Simulation summary

Formula & Symmetry & Theory & Remark & Result \\
\hline
Ba3BiSb & P21/c & r2SCAN+rVV10 & - & bandgap pressure coefficient α$_{P}$ -34.7 meV/GPa; theoretical hydrostatic deformation potential of the gap (dE_g/dlnV) 0.70 eV; theoretical volume deformation potential of the minimum direct band gap -0.14 eV; modulus of hydrostatic compression 20.1 GPa \\
tetragonal MnCo$_{3}$Al$_{2}$ & No. 123 & DFT (r2SCAN) & metallic, and in good metals electrons carry most of the heat & ratio of bulk to shear moduli (K/G) 1.48; P-wave velocity V$_{P}$ 7.13 km s⁻¹; transverse elastic wave velocity v$_{t}$ 4.25 km s⁻¹; v$_{m}$ 4.70 km s⁻¹; Debye temperature 620 K; κ$_{L}$,min 1.7 W m-1 K-1 \\
C10H13NO4 & P-1 & r2SCAN+rVV10 & - & per-atom electron population of the occupied C(2p) states 2.6; barycentre of the filled part of the C 2p band referenced to the valence band edge E$_{v}$ -5.04 eV; per-atom electron population of the occupied H(1s) states 0.7; barycentre of the filled part of the H 1s band referenced to the valence band edge E$_{v}$ -5.05 eV; per-atom electron population of the occupied O(2p) states 4.5; barycentre of the filled part of the O 2p band referenced to the valence band edge E$_{v}$ -3.77 eV \\
orthorhombic LaNi$_{4}$In & No. 65 & DFT (r2SCAN) & - & bulk modulus 128 GPa \\
tetragonal Hf$_{2}$ZrTiN & No. 123 & DFT (r2SCAN) & - & imaginary part of the dielectric constant due to interband transitions at 0.5 eV 57; imaginary part of the dielectric constant due to interband transitions at 0.75 eV 42; imaginary part of the dielectric constant due to interband transitions at 1 eV 30; imaginary part of the dielectric constant due to interband transitions at 1.25 eV 23; imaginary part of the dielectric constant due to interband transitions at 1.5 eV 21; imaginary part of the dielectric constant due to interband transitions at 2 eV 21 \\
Ba2HfRuO6 & Fm-3m & DFT (r2SCAN) & - & bulk modulus 176 GPa \\
Cr3Mn3P2 & C2 & DFT (r2SCAN) & - & stiffness matrix element C$_{11}$ 180 GPa; stiffness matrix element C$_{12}$ 7.7 GPa; stiffness matrix element C$_{13}$ 40.3 GPa; stiffness matrix element C$_{22}$ 132 GPa; stiffness matrix element C$_{23}$ 41.8 GPa; stiffness matrix element C$_{33}$ 195 GPa \\
K2EuP2S7 & C2 & r2SCAN+rVV10 & - & N_5d(E$_{F}$) of Eu in states/(eV·Eu atom) 0.050; N_4f(E$_{F}$) of Eu in states/(eV·Eu atom) 2.08; N_3p(E$_{F}$) of P in states/(eV·P atom) 0.005; N_3p(E$_{F}$) of S in states/(eV·S atom) 0.27 \\
monoclinic Pd$_{6}$Pt$_{2}$Bi & No. 12 & DFT (r2SCAN) & - & mean ε2 over 800–2500 nm (interband only, no Drude term) 59 \\
trigonal EuAl$_{2}$Si$_{2}$O$_{8}$ & No. 147 & DFT (r2SCAN) & - & average electron effective mass 0.47 m₀ \\
La2SiO4(CO3) & P-1 & DFT (r2SCAN) & - & Bader partial charge averaged over La sites 2.28 e; Bader partial charge averaged over Si sites 3.30 e; Bader partial charge averaged over C sites 2.40 e; Bader partial charge averaged over O sites -1.46 e \\
tetragonal Y$_{2}$NiAu$_{3}$Ga$_{4}$ & No. 115 & DFT (r2SCAN) & - & per-atom electron population of the occupied Ga(4s) states 1.2; normalized first moment of the occupied Ga 4s projected density of states about E$_{F}$ -6.91 eV; per-atom electron population of the occupied Ga(4p) states 2.5; normalized first moment of the occupied Ga 4p projected density of states about E$_{F}$ -3.33 eV \\